DFT results

compound; symmetry; functional; theoretical Eg (direct) [eV]; calculated density [g/cm³]; formation energy with respect to competing phases [meV/atom]
V2ScSr2TlO10; P-1; B3LYP; 4.91; 4.77; 9